r2SCAN run on diamond (C), pair made of a substitutional As impurity and a C interstitial (As_C–C_i), charge 0, Cs symmetry, local vibrational mode: the 3rd highest of 4 found about its light atoms (remark: the defect's name may not fit its relaxed structure; the defect has a further local mode, which wasn't calculated) finished: angle of the mode eigenvector to a ⟨110⟩ axis at the defect's carbon atom = 3 degrees